DFT results

Task: estimate the optB88-vdW result for Ga2 N1 P1 [P-4m2] (-1.2% axial strain in the [100] direction).
Answer: calculated band gap 0.00 eV